Compound	Symmetry	System	Theory	Calculated band gap [eV]
PtNiSi₂	Pmn2₁	biaxially strained by +0.8% in the (100) plane	AM05	0.00